Computed values

We ran transition-state theory on r²SCAN+rVV10 on tetrakis(tert-butoxo)hafnium adsorbed on a full inhibitor layer of bis(dimethylamino)dimethylsilane (bound by SiMe2(NMe2)2 + H* → SiC4H12N* + C2H7N; 2.1 per nm²), less one molecule per cell, on amorphous SiO<sub>2</sub> with 4.1 OH/nm² (1.45 nm² surface unit cell, gas-phase pressure of 10 Pa) (remark: not checked against measurements; crowded by its periodic images; one patch of a glass that a learned potential made; the reference layer relaxed to a lower form; the slab has a lower form; with estimated vibrations) and found that its log10 of the equilibrium fractional coverage by the intact molecule, ignoring reactions (250 °C) is -7.6.
When Mg on Rh's site in Rh [Fm-3m] is calculated with PBEsol + defect scattering theory, the residual resistivity in the dilute limit is 3.10 μΩ cm per at.%.
When the surface step AlH(CH<sub>3</sub>)<sub>2</sub>* + CoCl<sub>2</sub>* → AlH(CH<sub>3</sub>)<sub>2</sub>Cl* + CoCl* on the Al/Co-terminated (110) face of CoAl is calculated with rev-vdW-DF2 (remark: this method puts whole depositions too far uphill; the program warned about an electronic state), the reaction energy (each species adsorbed separately) is 0.01 eV.
When the aqueous cleavage of the Al-Sb bond of Al(OH)2(H2O)-SbH2 (a cluster model of AlSb) by HBr (3 further explicit waters, etchant at 1 mol/L, its parts already together, an alternative to the lowest path found, direct path with no adduct) is calculated with ωB97M-V/C-PCM//B3LYP-D4 (remark: this method missed its lab check; the metal has fewer neighbors than in many solids, so may react far more easily than its film; the metal may hold too few waters; ωB97M-V's barriers on metals are below measured ones), the Gibbs energy barrier at 25 °C (largest rise from the reactants or any minimum reached first) is 67.0 kJ/mol.